At the HSE06 hybrid DFT level, C_O–Si_Hf in ferroelectric orthorhombic hafnium oxide (in its lowest form at each charge) (remark: not checked against measurements) shows a lowest eigenvalue of the elastic dipole tensor in charge state -2, with the Fermi level at the VBM (positive for lattice expansion) of -6.4 eV, an intermediate principal double-force moment of the defect (elastic dipole, positive = expansive), charge -2, Fermi level at the top of the valence band of 9.1 eV and a P_max(q = -2, E_F = E_VBM), largest eigenvalue of the elastic dipole tensor (positive = expansion) of 16.6 eV.
According to DFT (PBEsol), Au on Mo's site in alpha-MoSi2 (space group I4/mmm) (remark: not checked against measurements) has a lowest eigenvalue of the elastic dipole tensor (positive for lattice expansion) of 3.7 eV, a median of the three elastic dipole tensor eigenvalues (positive when the crystal tends to expand) of 10.3 eV and an elastic dipole tensor, max. principal value (> 0 for expansion) of 10.3 eV.
At the r2SCAN meta-GGA level, the Cl_i defect in w-aluminum nitride (in the lowest form on its migration path) (remark: not checked against measurements) shows a lowest eigenvalue of the elastic dipole tensor in charge state +1, with the Fermi level at the VBM (positive for lattice expansion) of 10.7 eV, an intermediate principal double-force moment of the defect (elastic dipole, positive = expansive), charge +1, Fermi level at the top of the valence band of 17.2 eV and a P_max(q = +1, E_F = E_VBM), largest eigenvalue of the elastic dipole tensor (positive = expansion) of 36.2 eV.
According to r2SCAN meta-GGA, the N_i defect in monoclinic zirconia (space group P2_1/c) (in its lowest form at each charge) (remark: not checked against measurements) has a lowest eigenvalue of the elastic dipole tensor in charge state +1, with the Fermi level at the VBM (positive for lattice expansion) of -1.1 eV, an intermediate principal double-force moment of the defect (elastic dipole, positive = expansive), charge +1, Fermi level at the top of the valence band of 5.6 eV and a P_max(q = +1, E_F = E_VBM), largest eigenvalue of the elastic dipole tensor (positive = expansion) of 9.7 eV.